Computed values

At the AM05 level, Ni_Cu× in TiNi2Cu (P4/mmm) (32-atom simulation cell) shows a density of states within about 0.4 eV of the Fermi energy of 0.518 states/eV per atom. At the WC+SOC level, Hf_Zr in ZrGa2 (Cmmm) (25% Hf doping) (remark: doubtful: the k-mesh, or the interpolation on it, may be too coarse) shows a density of states within about 0.4 eV of the Fermi energy of 0.352 states/eV per atom. According to OFR2, Pt_Fe in L12 Fe3Ga (16.7% Pt doping) has a density of states within about 0.4 eV of the Fermi energy of 0.544 states/eV per atom, a spin polarization near E_F of -55.83 %, a total spin magnetic moment of the cell of 12.18 μ_B and a maximum local spin moment of 2.523 μ_B. At the PBEsol level, Sb_Zn× in SrZnSb2 (P4/nmm) (32-atom simulation cell) (remark: doubtful) shows a density of states within about 0.4 eV of the Fermi energy of 0.256 states/eV per atom. According to r²SCAN, Pd3Cu7 (P-1) has a density of states within about 0.4 eV of the Fermi energy of 0.335 states/eV per atom. At the mBEEF level, Sn substituting for Si (site 1 of 2) in Hf2MoPtSi2 (Pmc21) (1 in 8) shows a density of states within about 0.4 eV of the Fermi energy of 0.548 states/eV per atom. At the PBEsol level, Pt2Ni3Pd3Ge4Si4 (I4mm) shows a density of states within about 0.4 eV of the Fermi energy of 0.295 states/eV per atom and an energy of mixing ΔE_mix (reference states: PtNi3Ge2Si2 and PtPd3Ge2Si2, both in space group Pmm2) of 17.02 meV per atom. At the r²SCAN level, Nb substituting for Hf (13-fold site) in Hf4RhZn (P4/mmm) (1 in 16) shows a density of states within about 0.4 eV of the Fermi energy of 0.598 states/eV per atom.